Calculated properties

With r²SCAN+rVV10, we obtain for Ca5Sb2As [Pnma] an average Bader volume of Ca of 16.0 Å³, an average Bader volume of Sb of 51.9 Å³ and an average Bader volume of As of 43.9 Å³. With r2SCAN, we obtain for platinum zinc arsenide (Pt5ZnAs) [P4/mmm] an average Bader volume of Pt of 17.4 Å³, an average Bader volume of Zn of 9.8 Å³ and an average Bader volume of As of 12.8 Å³. Calculations on Pd4CuGaP [P4/mmm] with r2SCAN yield an average Bader volume of Pd of 16.0 Å³, an average Bader volume of Cu of 11.5 Å³, an average Bader volume of Ga of 12.1 Å³ and an average Bader volume of P of 12.8 Å³. With r²SCAN+U, we obtain for copper palladium rhodium oxide (CuPdRh2O6) [Cmmm] an average Bader volume of Cu of 10.3 Å³, an average Bader volume of Pd of 14.4 Å³, an average Bader volume of Rh of 11.3 Å³ and an average Bader volume of O of 10.4 Å³. With r²SCAN+U, we obtain for LiMn3(HPO4)2(PO4) [C2/c] an average Bader volume of Li of 3.7 Å³, an average Bader volume of Mn of 10.3 Å³, an average Bader volume of H of 1.2 Å³, an average Bader volume of P of 2.8 Å³ and an average Bader volume of O of 14.9 Å³. With r2SCAN, we obtain for scandium iron silicide (ScFe2Si2) [I4/mmm] an average Bader volume of Sc of 10.9 Å³, an average Bader volume of Fe of 12.9 Å³ and an average Bader volume of Si of 17.6 Å³. Calculations on Fr2MoO2S2 [C2/c] with r²SCAN+rVV10 yield an average Bader volume of Fr of 40.6 Å³, an average Bader volume of Mo of 12.8 Å³, an average Bader volume of O of 18.1 Å³ and an average Bader volume of S of 36.2 Å³. Calculations on the Li-Ir-Ga compound Li3Ir2Ga3 [R3m] with r2SCAN yield an average Bader volume of Li of 3.2 Å³, an average Bader volume of Ir of 26.6 Å³ and an average Bader volume of Ga of 15.1 Å³. With r2SCAN, we obtain for hafnium zirconium tantalum nitride (Hf2ZrTaN) [P4/mmm] an average Bader volume of Hf of 16.3 Å³, an average Bader volume of Zr of 15.5 Å³, an average Bader volume of Ta of 29.0 Å³ and an average Bader volume of N of 11.6 Å³. With r2SCAN, we obtain for hafnium copper silicide (Hf2CuSi) [P2_1/m] an average Bader volume of Hf of 15.1 Å³, an average Bader volume of Cu of 18.0 Å³ and an average Bader volume of Si of 20.6 Å³. With r2SCAN, we obtain for lanthanum iron silicide (La3FeSi3) [C2/m] an average Bader volume of La of 24.7 Å³, an average Bader volume of Fe of 16.3 Å³ and an average Bader volume of Si of 25.3 Å³. With r²SCAN+U, we obtain for Mn3Sn3Te2O16 [Cm] an average Bader volume of Mn of 9.1 Å³, an average Bader volume of Sn of 10.3 Å³, an average Bader volume of Te of 8.7 Å³ and an average Bader volume of O of 14.5 Å³. Calculations on lithium calcium nitride (LiCaN) [Pnma] with r2SCAN yield an average Bader volume of Li of 3.3 Å³, an average Bader volume of Ca of 14.3 Å³ and an average Bader volume of N of 24.8 Å³. Calculations on rubidium ytterbium telluride (Rb2YbTe2) [Ibam] with r²SCAN+rVV10 yield an average Bader volume of Rb of 33.3 Å³, an average Bader volume of Yb of 20.7 Å³ and an average Bader volume of Te of 66.3 Å³. Calculations on vanadium chromium aluminum carbide (V2Cr4Al3C3) [C2/c] with r2SCAN yield an average Bader volume of V of 10.1 Å³, an average Bader volume of Cr of 11.2 Å³, an average Bader volume of Al of 14.5 Å³ and an average Bader volume of C of 9.7 Å³. With r2SCAN, we obtain for BaYAuSi3 [Fmmm] an average Bader volume of Ba of 24.4 Å³, an average Bader volume of Y of 17.8 Å³, an average Bader volume of Au of 28.3 Å³ and an average Bader volume of Si of 22.3 Å³. With r2SCAN, we obtain for Cu2Au2Si [Fmm2] an average Bader volume of Cu of 12.4 Å³, an average Bader volume of Au of 20.4 Å³ and an average Bader volume of Si of 11.4 Å³. With r2SCAN, we obtain for zirconium vanadium nickel phosphide (Zr4VNi4P4) [I4/m] an average Bader volume of Zr of 13.4 Å³, an average Bader volume of V of 13.9 Å³, an average Bader volume of Ni of 11.7 Å³ and an average Bader volume of P of 17.4 Å³. Calculations on the Tb-Mg-Co compound TbMgCo4 [F-43m] with r2SCAN yield an average Bader volume of Tb of 15.9 Å³, an average Bader volume of Mg of 5.9 Å³ and an average Bader volume of Co of 16.1 Å³. Calculations on RbUO3F [P2_1/m] with r2SCAN yield an average Bader volume of Rb of 25.2 Å³, an average Bader volume of U of 14.3 Å³, an average Bader volume of O of 15.6 Å³ and an average Bader volume of F of 12.8 Å³. Calculations on In2Se (indium(I) selenide) [I4_1/amd] with r²SCAN+rVV10 yield an average Bader volume of In of 23.3 Å³ and an average Bader volume of Se of 27.4 Å³. Calculations on CaOsF6 [R-3] with r2SCAN yield an average Bader volume of Ca of 12.0 Å³, an average Bader volume of Os of 12.0 Å³ and an average Bader volume of F of 16.1 Å³. Calculations on perovskite NdRhO3 [Pnma] with r2SCAN yield an average Bader volume of Nd of 15.3 Å³, an average Bader volume of Rh of 11.7 Å³ and an average Bader volume of O of 11.3 Å³. Calculations on bismuth tantalum oxide (Bi4Ta3O14) [C2/c] with r2SCAN yield an average Bader volume of Bi of 17.3 Å³, an average Bader volume of Ta of 9.1 Å³ and an average Bader volume of O of 14.1 Å³. Calculations on the La-Y compound La5Y3 [Cmmm] with r2SCAN yield an average Bader volume of La of 37.3 Å³ and an average Bader volume of Y of 33.2 Å³. Calculations on the Ba-Zn-In compound Ba2ZnIn [P4/mmm] with r2SCAN yield an average Bader volume of Ba of 31.6 Å³, an average Bader volume of Zn of 38.1 Å³ and an average Bader volume of In of 46.0 Å³. Calculations on Bi2(SeO4)(TeO3)2 [C2/c] with r2SCAN yield an average Bader volume of Bi of 18.4 Å³, an average Bader volume of Te of 18.6 Å³, an average Bader volume of Se of 8.4 Å³ and an average Bader volume of O of 15.1 Å³. With r2SCAN, we obtain for calcium indium aluminum oxide (Ca2InAlO5) [Cmc2_1] an average Bader volume of Ca of 11.6 Å³, an average Bader volume of In of 11.6 Å³, an average Bader volume of Al of 3.4 Å³ and an average Bader volume of O of 14.1 Å³. With r2SCAN, we obtain for the Mo-Rh-Pt compound Mo2RhPt [Pmm2] an average Bader volume of Mo of 13.2 Å³, an average Bader volume of Rh of 15.4 Å³ and an average Bader volume of Pt of 17.3 Å³. Calculations on Fe10OF19 [Amm2] with r²SCAN+U yield an average Bader volume of Fe of 9.5 Å³, an average Bader volume of O of 14.1 Å³ and an average Bader volume of F of 13.3 Å³. Calculations on potassium praseodymium iodide (K2PrI5) [Pnma] with r²SCAN+rVV10 yield an average Bader volume of K of 22.4 Å³, an average Bader volume of Pr of 21.7 Å³ and an average Bader volume of I of 49.7 Å³. Calculations on cerium phosphide (CeP5) [P2_1/m] with r2SCAN yield an average Bader volume of Ce of 20.9 Å³ and an average Bader volume of P of 21.2 Å³.